First-principles data

orthorhombic Mo2NaS4 [Pnnm, orthorhombic]; r2SCAN, for the best-conducting or the mean polarisation (remark: above a zero of ε1 at 0.88 eV that is too damped to count); energy of the lowest plasmon for the best-conducting or the mean polarisation: 3.37 eV
tetragonal Hg2Lu5N5 [I4/mmm, tetragonal]; r2SCAN+rVV10, for the best-conducting or the mean polarisation; energy of the lowest plasmon for the best-conducting or the mean polarisation: 0.65 eV
KBi [Pmma], wavelength: 1550, thickness: 10; r2SCAN, for the best-conducting or the mean polarisation (remark: above a zero of ε1 at 0.90 eV that is too damped to count); energy of the lowest plasmon for the best-conducting or the mean polarisation: 3.61 eV
cubic PPdS [P213, cubic]; r2SCAN, for the best-conducting or the mean polarisation; energy of the lowest plasmon for the best-conducting or the mean polarisation: 20.84 eV
orthorhombic FO3Ti2 [Amm2, orthorhombic]; r2SCAN+rVV10, for the best-conducting or the mean polarisation; energy of the lowest plasmon for the best-conducting or the mean polarisation: 1.49 eV
InZrS2 [R3m]; r2SCAN, for the best-conducting or the mean polarisation; energy of the lowest plasmon for the best-conducting or the mean polarisation: 1.89 eV
monoclinic C6CaY2 [C2/m, monoclinic], wavelength: 532, thickness: 10; PBEsol, for the best-conducting or the mean polarisation; energy of the lowest plasmon for the best-conducting or the mean polarisation: 2.62 eV
CaInSn2 [P4/mmm], wavelength: 633, thickness: 10; PBEsol, for the best-conducting or the mean polarisation; energy of the lowest plasmon for the best-conducting or the mean polarisation: 12.19 eV
orthorhombic CaHg5Zn2 [Immm, orthorhombic]; r2SCAN, for the best-conducting or the mean polarisation; energy of the lowest plasmon for the best-conducting or the mean polarisation: 8.68 eV
Li25Lu6Ir5 [P4/mmm], wavelength: 633, thickness: 10; r2SCAN, for the best-conducting or the mean polarisation (remark: above a zero of ε1 at 4.15 eV that is too damped to count); energy of the lowest plasmon for the best-conducting or the mean polarisation: 10.40 eV
cubic HgLi12Sr [Fm-3c, cubic]; r2SCAN, for the best-conducting or the mean polarisation; energy of the lowest plasmon for the best-conducting or the mean polarisation: 7.27 eV
Ni4P3S5 [R3]; r2SCAN, for the best-conducting or the mean polarisation; energy of the lowest plasmon for the best-conducting or the mean polarisation: 22.04 eV